Computed values

At the r2SCAN meta-GGA level, a pair made of a Si vacancy defect and Si-site C in β-Si<sub>3</sub>N<sub>4</sub> (remark: the host may rearrange around C_Si–v_Si(-2); C_Si–v_Si can rearrange into a lower defect; v_Si can rearrange into a lower defect) shows a binding energy of the complex (C<sub>Si</sub><sup>0</sup> + Vac<sub>Si</sub><sup>-2</sup> ⇌ (C<sub>Si</sub>–Vac<sub>Si</sub>)<sup>-2</sup>, positive if bound) of 1.44 eV.
At the r2SCAN meta-GGA level, a pair made of Mo-site W and S-site Se in molybdenite (MoS<sub>2</sub>) (P6<sub>3</sub>/mmc) shows a binding energy of the complex (Se<sub>S</sub><sup>0</sup> + W<sub>Mo</sub><sup>0</sup> ⇌ (Se<sub>S</sub>–W<sub>Mo</sub>)<sup>0</sup>, positive if bound) of -0.03 eV.
At the r2SCAN meta-GGA level, a pair made of a Ga vacancy defect and Ga-site In in cubic GaAs (remark: In_Ga–v_Ga can rearrange into a lower defect; v_Ga can rearrange into a lower defect) shows a binding energy of the complex (In<sub>Ga</sub><sup>0</sup> + Vac<sub>Ga</sub><sup>-1</sup> ⇌ (In<sub>Ga</sub>–Vac<sub>Ga</sub>)<sup>-1</sup>, positive if bound) of 0.09 eV, a binding energy of the complex (In<sub>Ga</sub><sup>0</sup> + Vac<sub>Ga</sub><sup>-2</sup> ⇌ (In<sub>Ga</sub>–Vac<sub>Ga</sub>)<sup>-2</sup>, positive if bound) of 0.13 eV and a binding energy of the complex (In<sub>Ga</sub><sup>0</sup> + Vac<sub>Ga</sub><sup>-3</sup> ⇌ (In<sub>Ga</sub>–Vac<sub>Ga</sub>)<sup>-3</sup>, positive if bound) of 0.07 eV.
At the PBE0 level, a pair made of Al-site Ca and Al-site B in wurtzite AlN (P6<sub>3</sub>mc) shows a binding energy of the complex (B<sub>Al</sub><sup>+1</sup> + Ca<sub>Al</sub><sup>0</sup> ⇌ (B<sub>Al</sub>–Ca<sub>Al</sub>)<sup>+1</sup>, positive if bound) of 0.84 eV, a binding energy of the complex (B<sub>Al</sub><sup>0</sup> + Ca<sub>Al</sub><sup>0</sup> ⇌ (B<sub>Al</sub>–Ca<sub>Al</sub>)<sup>0</sup>, positive if bound) of 0.91 eV and a binding energy of the complex (B<sub>Al</sub><sup>0</sup> + Ca<sub>Al</sub><sup>-1</sup> ⇌ (B<sub>Al</sub>–Ca<sub>Al</sub>)<sup>-1</sup>, positive if bound) of 0.38 eV.